Calculations on tetragonal Cu2LiAsS4 (#121) with AFQMC on cohesion (with the RPA's size correction) yield an atomisation energy per atom calculated with AFQMC of 3.53 eV atom⁻¹ and a ratio of the correlation contribution to the total cohesive energy of 52 %.
Calculations on tetragonal GaCu2BS4 (#82) with AFQMC on cohesion (with the RPA's size correction) yield an atomisation energy per atom calculated with AFQMC of 4.16 eV atom⁻¹ and a ratio of the correlation contribution to the total cohesive energy of 44 %.
With AFQMC on cohesion (with the RPA's size correction), we obtain for hexagonal BeNaP (#194) an atomisation energy per atom calculated with AFQMC of 3.28 eV atom⁻¹ and a ratio of the correlation contribution to the total cohesive energy of 35 %.
With AFQMC on cohesion (with the RPA's size correction), we obtain for tetragonal In2GeTe (#122) an atomisation energy per atom calculated with AFQMC of 3.10 eV atom⁻¹ and a ratio of the correlation contribution to the total cohesive energy of 46.9 %.
With AFQMC on cohesion (with the RPA's size correction), we obtain for trigonal Sn2Bi2Te2S3 (#164) an atomisation energy per atom calculated with AFQMC of 3.283 eV atom⁻¹ and a ratio of the correlation contribution to the total cohesive energy of 70 %.
Calculations on AgAlTe2 (I-42d) with AFQMC on cohesion (with the RPA's size correction) yield an atomisation energy per atom calculated with AFQMC of 3.26 eV atom⁻¹ and a ratio of the correlation contribution to the total cohesive energy of 45.1 %.
Calculations on Li4AgF5 (C2/m) with AFQMC on cohesion (with the RPA's size correction) yield an atomisation energy per atom calculated with AFQMC of 4.08 eV atom⁻¹ and a ratio of the correlation contribution to the total cohesive energy of 27.5 %.
With AFQMC on cohesion (with the RPA's size correction), we obtain for fluorite cadmium(II) fluoride (#225) an atomisation energy per atom calculated with AFQMC of 3.43 eV atom⁻¹ and a ratio of the correlation contribution to the total cohesive energy of 31.6 %. Experiment gives it a cohesive energy of 3.32 eV per atom (heats of formation).
Calculations on cubic CaO (quicklime) (#221) with AFQMC on cohesion (with the RPA's size correction) yield an atomisation energy per atom calculated with AFQMC of 5.00 eV atom⁻¹ and a ratio of the correlation contribution to the total cohesive energy of 37 %. In experiments on CaO (Fm-3m), the cohesive energy is 1061 kJ/mol.
With AFQMC on cohesion (with the RPA's size correction), we obtain for orthorhombic AlGeS (#63) an atomisation energy per atom calculated with AFQMC of 4.14 eV atom⁻¹ and a ratio of the correlation contribution to the total cohesive energy of 36.9 %.
With AFQMC on cohesion (with the RPA's size correction), we obtain for orthorhombic CuNaS2 (#66) an atomisation energy per atom calculated with AFQMC of 3.25 eV atom⁻¹ and a ratio of the correlation contribution to the total cohesive energy of 53 %.
With AFQMC on cohesion (with the RPA's size correction), we obtain for orthorhombic Ag2KCl3 (#71) an atomisation energy per atom calculated with AFQMC of 2.95 eV atom⁻¹ and a ratio of the correlation contribution to the total cohesive energy of 34 %.
Calculations on cubic SrBa3O4 (#221) with AFQMC on cohesion (with the RPA's size correction) yield an atomisation energy per atom calculated with AFQMC of 5.117 eV atom⁻¹ and a ratio of the correlation contribution to the total cohesive energy of 40 %.
With AFQMC on cohesion (with the RPA's size correction), we obtain for Mg2InSbN4 (Pmn21) an atomisation energy per atom calculated with AFQMC of 3.939 eV atom⁻¹ and a ratio of the correlation contribution to the total cohesive energy of 54 %.
Calculations on orthorhombic Al2InN3 (#36) with AFQMC on cohesion (with the RPA's size correction) yield an atomisation energy per atom calculated with AFQMC of 5.18 eV atom⁻¹ and a ratio of the correlation contribution to the total cohesive energy of 40.2 %.
With AFQMC on cohesion (with the RPA's size correction), we obtain for orthorhombic GaSiAs (#44) an atomisation energy per atom calculated with AFQMC of 3.78 eV atom⁻¹ and a ratio of the correlation contribution to the total cohesive energy of 45.3 %.
Calculations on tetragonal AlCuGeSe4 (#82) with AFQMC on cohesion (with the RPA's size correction) yield an atomisation energy per atom calculated with AFQMC of 3.70 eV atom⁻¹ and a ratio of the correlation contribution to the total cohesive energy of 46.6 %.
Calculations on tetragonal BeMgTe2 (#122) with AFQMC on cohesion (with the RPA's size correction) yield an atomisation energy per atom calculated with AFQMC of 3.235 eV atom⁻¹ and a ratio of the correlation contribution to the total cohesive energy of 34 %.
With AFQMC on cohesion (with the RPA's size correction), we obtain for cubic CsAlO2 (cesium aluminate) (#227) an atomisation energy per atom calculated with AFQMC of 5.30 eV atom⁻¹ and a ratio of the correlation contribution to the total cohesive energy of 33 %.
Calculations on triclinic GaSiO3 (#1) with AFQMC on cohesion (with the RPA's size correction) yield an atomisation energy per atom calculated with AFQMC of 5.68 eV atom⁻¹ and a ratio of the correlation contribution to the total cohesive energy of 31 %.
Calculations on monoclinic Ca3SiBr2 (#12) with AFQMC on cohesion (with the RPA's size correction) yield an atomisation energy per atom calculated with AFQMC of 3.54 eV atom⁻¹ and a ratio of the correlation contribution to the total cohesive energy of 32 %.
With AFQMC on cohesion (with the RPA's size correction), we obtain for zinc-blende ZnS (F-43m) an atomisation energy per atom calculated with AFQMC of 3.206 eV atom⁻¹ and a ratio of the correlation contribution to the total cohesive energy of 37 %. As measured, it has a cohesive energy of 3.16 eV per atom (zinc blende).
Calculations on SrMg2N2 (P-3m1) with AFQMC on cohesion (with the RPA's size correction) yield an atomisation energy per atom calculated with AFQMC of 3.77 eV atom⁻¹ and a ratio of the correlation contribution to the total cohesive energy of 48 %.
Calculations on sapphire (aluminum oxide) with AFQMC on cohesion (with the RPA's size correction) yield an atomisation energy per atom calculated with AFQMC of 6.47 eV atom⁻¹ and a ratio of the correlation contribution to the total cohesive energy of 30 %. In the lab, Al2O3 (R-3c) shows a cohesive energy of 731 kcal/mol (corundum).